Calculated properties

compound, space group, method, result
Cl2Hg2Sn, R-3m, r2SCAN+rVV10 shifted to the HSE06 gap, ordinary index no at 589 nm (E ⊥ c) 2.91; refractive index nc at 589 nm 2.99
FePtSb2Zr2, I-42d, r2SCAN shifted to the HSE06 gap, ordinary index no at 589 nm (E ⊥ c) 5.79; refractive index nc at 589 nm 5.65
ordered GaI0.8Br0.2, I4, r2SCAN+rVV10 shifted to the HSE06 gap, ordinary index no at 589 nm (E ⊥ c) 3.28; refractive index nc at 589 nm 3.27
K4Ti2(O2)2F8·H2O, C2/c, r2SCAN shifted to the HSE06 gap, index of refraction at 589 nm for light polarized 43° from the c-axis 1.50; refractive index at 589 nm for light polarized along b 1.55; real part of the refractive index at 589 nm with the electric field 13° off the a axis 1.60
HfMgNa2Se4, P2/m, r2SCAN shifted to the HSE06 gap, refractive index at 589 nm for light polarized along b 2.39; index of refraction at 589 nm for light polarized 32° from the c-axis 2.55; real part of the refractive index at 589 nm with the electric field 14° off the a axis 2.82
K3CrPu2Se6, C2/m, r2SCAN+rVV10 shifted to the HSE06 gap, refractive index nearly perpendicular to (100) at a wavelength of 589 nm 2.51; index of refraction at 589 nm for light polarized 6° from the c-axis 2.37; refractive index at 589 nm for light polarized along b 2.88
CaCl4InK, I4mm, r2SCAN+rVV10 shifted to the HSE06 gap, ordinary index no at 589 nm (E ⊥ c) 1.79; refractive index nc at 589 nm 1.82
CsAgCu2Cl4, I222, r2SCAN+rVV10 shifted to the HSE06 gap, RI at 589 nm (along a) 1.83; refractive index at 589 nm for light polarized along b 1.80; refractive index nc at 589 nm 1.83
SrPb2SnBr8, P2/m, r2SCAN shifted to the HSE06 gap + spin-orbit coupling, refractive index at 589 nm for light polarized along b 2.30; index of refraction at 589 nm for light polarized 19° from the c-axis 2.31; real part of the refractive index at 589 nm with the electric field 19° off the a axis 2.32
S3Tl3Yb, P21/m, r2SCAN+rVV10 shifted to the HSE06 gap, refractive index at 589 nm for light polarized at 13° to b 1.97; real part of the refractive index at 589 nm with the electric field 14° off the a axis 1.70; index of refraction at 589 nm for light polarized 7° from the c-axis 2.68
CdMnO6Te, P-31c, r2SCAN+U shifted to the HSE06 gap, ordinary index no at 589 nm (E ⊥ c) 2.26; refractive index nc at 589 nm 2.07
Ba2N3P, P-1, r2SCAN shifted to the HSE06 gap, real part of the refractive index at 589 nm with the electric field 3° off the a axis 2.19; index of refraction at 589 nm for light polarized 32° from the c-axis 2.32; refractive index at 589 nm for light polarized at 33° to b 2.43